Simulation summary

Task: estimate the DFT (r2SCAN) result for RbPbLu4Te4 in R-3m.
Answer: density ρ 7.90 g cm⁻³, energy relative to competing phases 23 meV per atom, cohesive energy 4.28 eV/atom and density of states at the Fermi energy 0.28 per eV per atom

Q: What does DFT (r2SCAN) give for manganese(III) oxyhydroxide (MnO(OH)) in P2_1?
A: The transport spin polarization for the optimal current direction is 0.0 %, the maximum altermagnetic spin splitting is 0.00 eV, the avg. altermagnetic splitting ΔE_avg is 0.000 eV and the altermagnetic (AM) stabilisation energy ΔE = min(E_non-AM) − min(EAM) is -6.5 meV per magnetic atom.

Task: estimate the DFT (r2SCAN) result for Cs2ZnMnF6 in P4/mmm.
Answer: density ρ 5.33 g cm⁻³, energy relative to competing phases 17 meV per atom and cohesive energy 4.00 eV/atom

Task: estimate the DFT (r2SCAN) result for SrI2-type calcium dichloride.
Answer: clamped-ion permittivity ε∞ computed with the r2SCAN functional 2.97